Computed values

We ran MACE-MPA-0 (machine-learned potential) on substitutional Bi on the Sn site (Bi_Sn) in δ-AuSn (1-in-16 replacement) and found that its substitution energy E_sub is 0.21 eV.
When TaNb3N4 (space group P-6m2) is calculated with MACE-MPA-0 (machine-learned potential), the G_Hill is 181.8 GPa, the modulus of elasticity (Hill average) is 464.1 GPa, the C11 is 612.4 GPa, the C12 is 214.2 GPa, the C13 is 226.6 GPa and the C33 is 561.1 GPa.